Computed values

compound & space group & case & theory & remark & result \\
\hline
YAuSi & P-62m & (10-10) surface, 6.0 Å film & HSE12 & - & DOS within ~0.2 eV of EF 0.332 states/eV per atom \\
Y2Pd2In & P4/mbm & (100) surface, 7.7 Å film & PBEsol & - & DOS within ~0.2 eV of EF 0.649 states/eV per atom \\
LaNb2O6 & C2/m & - & BEEF-vdW & - & DOS within ~0.2 eV of EF 0.101 states/eV per atom \\
PdAu & - & thin (100)-oriented layer, about 9 Å thick ({0001} on the underlying hexagonal axes), with Ag for the outermost Au & PBEsol & - & DOS within ~0.2 eV of EF 0.699 states/eV per atom \\
Ta5Nb4Ru & P4/mmm & (110) surface, 9.1 Å film & r²SCAN+SOC & - & DOS within ~0.2 eV of EF 1.065 states/eV per atom \\
ZrAu3 & Pmmn & (100) slab, 9.6 Å film & HSE06 & - & DOS within ~0.2 eV of EF 0.513 states/eV per atom \\
BaZnAl3 & I-4m2 & (100) slab, 13.4 Å film & HSE06 & doubtful: the k-mesh, or the interpolation on it, may be too coarse & DOS within ~0.2 eV of EF 0.380 states/eV per atom \\
ErAu4 & I4/m & - & r²SCAN-L & - & DOS within ~0.2 eV of EF 1.331 states/eV per atom; spin polarization near the Fermi level -78.00 %; highest spin moment of any atom 2.703 μB \\
MoFe2Pt3 & P4/mmm & - & r2SCAN & - & DOS within ~0.2 eV of EF 0.543 states/eV per atom; spin polarization near the Fermi level -28.59 %; highest spin moment of any atom 3.289 μB \\
CaAuZn2 & - & (010) film, about 10 Å thick (on the ordered crystal's own axes), with Mg for the outermost Ca & HSE06 & doubtful & DOS within ~0.2 eV of EF 0.423 states/eV per atom \\
MgNi2Al & Fm-3m & (110) slab, 4.1 Å film & HSE06 & - & DOS within ~0.2 eV of EF 0.397 states/eV per atom \\
MgRhZn & - & thin (001)-oriented layer, about 14 Å thick (on the ordered crystal's own axes), with In for the outermost Mg & mBEEF & - & DOS within ~0.2 eV of EF 0.444 states/eV per atom \\